DFT results

Compound; Space group; Case; Method; Remark; Result
tetragonal SrMg2AuGa (100); I4mm, No. 107; t_film = 4.4 Å; TM; -; E_vac − E_F 3.0 eV
Ru2Co4Cu; P3m1; -; WC; -; "D(E) averaged from about 0.4 eV below to about 0.4 eV above E_F 1.006 states/eV per atom; spin polarisation of the electronic states near the Fermi level -33.40 %; highest spin moment of any atom 1.741 Bohr magnetons"
monoclinic NaAlSe2 (001); C2/m, No. 12; t_film = 16.9 Å; TM; doubtful: it includes the strain energy of another functional's geometry; surface energy per unit area 0.5 J m⁻²
tetragonal Mn2Ir2Co2GaSi; P-4m2, No. 115; Sn dopant on a Ga site (Sn_Ga), 1-in-4 replacement; r2SCAN+rVV10; -; "D(E) averaged from about 0.4 eV below to about 0.4 eV above E_F 0.352 states/eV per atom; spin polarisation of the electronic states near the Fermi level 60.87 %; net spin magnetization integrated over the cell 37.42 Bohr magnetons; highest spin moment of any atom 3.575 Bohr magnetons"